[r2SCAN shifted to the HSE06 gap] KNaCuCl3 (Cmcm): n∞ = 1.67, ε∞ = 2.78, 589 nm refractive index = 1.69, long-wavelength refractive-index anisotropy = 0.019, birefringence (λ = 589 nm) = 0.024, constringence = 40